thermal ALD of Rh on Rh(100) from Rh(acac)(cod), then N2H4, doses: 10 Pa for 2 s then 100 Pa for 10 s, with 5 s purges, acac: acetylacetonate, cod: 1,5-cyclooctadiene
functional: a mean-field microkinetic model on rev-vdW-DF2 (worse than guessing on published processes)
remark: this model missed its lab check; the model has no sink for the precursor's carbon, so any that stays limits growth; no growth of Rh, with solid C favoured; that may be false, as this functional puts deposition too far uphill
net Rh deposition per ALD cycle at 100 °C: 0.00 atoms/nm²
net Rh deposition per ALD cycle at 200 °C: 0.00 atoms/nm²
net Rh deposition per ALD cycle at 300 °C: 0.00 atoms/nm²

WC (P-6m2), free-standing 1.28 nm thick (0001) film, 9 atomic layers, both faces W-terminated, with 6.8 O atoms/nm² adsorbed in an ordered layer on the top face, 300 K, current along [1-100]
functional: r²SCAN
remark: not checked against measurements
width-normalized ballistic conductance at ΔE_F = -0.2 eV: 5.68 G₀/nm
width-normalized ballistic conductance at ΔE_F = -0.1 eV: 5.59 G₀/nm
width-normalized ballistic conductance at ΔE_F = +0.1 eV: 5.32 G₀/nm
width-normalized ballistic conductance at ΔE_F = +0.2 eV: 4.89 G₀/nm

h-BN (P63/mmc), B on N's site next to B on N's site, at the measured lattice, charge -1, spin 1/2, about Cs symmetry, nucleus: N with 3 B at 1.38 to 1.43 Å, 2.53 Å from the atom with the most spin
functional: PBEsol on HSE06 geometries
a_iso(¹⁴N): -1.49 MHz
dipolar hyperfine coupling T of ¹⁴N (A∥ = A_iso + 2T): -0.29 MHz
C_Q(¹⁴N): 1.14 MHz
spin-up minus spin-down electron count in the atom's Voronoi cell: -0.002 electrons

Pca21 ZrO2 with N replacing 1.56% of the anions and Cl replacing 1.56% of the anions, stress-free, Zr32O62NCl cell, uniform polarization reversal with the polar and spacer layers swapping roles
functional: r2SCAN+rVV10
remark: not checked against measurements; the band's highest image may be no saddle; another path to the same state is lower
activation barrier for ferroelectric switching: 98.2 meV per formula unit